compound; space group; case; method; remark; result
BaCu2O2; I41/amd; Cu_{i} migration, ion charge: 1, path: the easiest; r2SCAN on a learned potential's paths; -; diffusion energy barrier 0.11 eV
MgGaF5; C2221; Mg_{i} center; r2SCAN with HSE06 band edges; further charges may be stable; "number of unpaired electrons in the +2 charge state 0.00; number of unpaired electrons in the +1 charge state 1"
Sr3Sc2O6; I4/mmm; neutral V_{Sr} center, site 4e at 0 0 0.18, Sr-rich; r2SCAN; -; formation energy 7.45 eV
Ba3(BO3)As; P63/mmc; Si on B's site; r2SCAN with HSE06 band edges; -; "number of unpaired electrons in the +1 charge state 0.00; number of unpaired electrons in the 0 charge state 1; number of unpaired electrons in the -1 charge state 0.00"
Rb2AgAs3Se6; P21/c; interstitial Se; r2SCAN+rVV10 with HSE06 band edges; further charges may be stable; PL FWHM (300 K, hole capture, initial charge -2) 0.35 eV
(10-10) Sr3Cu2Zn2As4 surface; P-3m1; terminated by a half-occupied layer of Sr, with CuZnAs2 beneath; r2SCAN; -; isotropic surface stress f (tensile positive) -0.2 N/m
YV2Al20; Fd-3m; (110) surface, ending in 0.5 Al (out of 5 Al) over YVAl5, 5 Al and 2 Al; r2SCAN; -; work function φ 4.21 eV
α-aluminum(III) oxide; -; Ti_{Al}-C_{O} associate; HSE06; -; pair binding energy (positive means attraction) for neutral defects 1.93 eV